First-principles data

Calculations on a freestanding HfO2 membrane with (111) faces and 5 cation layers, derived from the polar oIII polymorph (Pca2_1) (polar axis c, with 3 H2O taken up on each face and 1 × (H⁺ taken off on the positive face and H⁺ added on the negative face) per 45 Å² cell) with r2SCAN+rVV10 (remark: not checked against measurements) yield an average bond length of 3-fold coordinated O at the negative polar surface of 2.12 Å, an average Bader charge of 3-fold cation-coordinated oxygen at the negatively polarized surface of -1.33 e, an average bond length of 4-fold coordinated O at the negative polar surface of 2.16 Å, an average Bader charge of 4-fold cation-coordinated oxygen at the negatively polarized surface of -1.34 e, an average cation–OH bond length for 1-fold coordinated OH on the negative polar surface of 2.15 Å and a mean Bader charge of OH ligands bound to 1 cation on the face at the negative end of the polarization of -0.70 e.
With r2SCAN+rVV10, we obtain for an unsupported 5-cation-layer Hf0.5Zr0.5O2 (211) slab cleaved from the antipolar Pbca phase (indexed on a 10.0 × 5.2 × 5.1 Å cell, Hf and Zr in alternate planes, with 8 H2O taken up on each face per 90 Å² cell) (remark: not checked against measurements; some molecules are loosely bound and turn easily; sensitive to the arrangement of H) a mean bond distance from O to its 3 nearest-neighbor cations at the surface where the vacuum level is higher of 2.11 Å, an average partial charge (Bader) of O with cation coordination number 3 at the higher-vacuum-level termination of -1.31 e, a mean bond distance from O to its 4 nearest-neighbor cations at the surface where the vacuum level is higher of 2.17 Å, an average partial charge (Bader) of O with cation coordination number 4 at the higher-vacuum-level termination of -1.34 e, an average bond distance d_avg on the higher-vacuum-level face for OH coordinated by 1 cation of 2.15 Å and an average OH Bader charge on the termination with the higher vacuum level (species bound to 1 cation) of -0.70 e.
With r2SCAN+rVV10, we obtain for a free-standing (001) film of 6 cation layers cut from polar orthorhombic (Pca21) ZrO2 (polar axis c, with 3 H2O taken up on each face per 27 Å² cell, faces named by its polarization as cut) (remark: not checked against measurements; the film left that phase as it relaxed, and what it became depends on the search) a mean cation–O bond length for 3-coordinate O on the positively polarized surface of 2.09 Å, an average Bader charge of O_3c on the P+ surface of -1.30 e, an average cation–OH bond length for 2-fold coordinated OH on the positive polar surface of 2.20 Å, an average Bader charge qB of OH bridging 2 cations on the positively polarised face of -0.70 e and a mean Bader charge of H2O bound to no cations (at the polarization's positive face) of -0.01 e.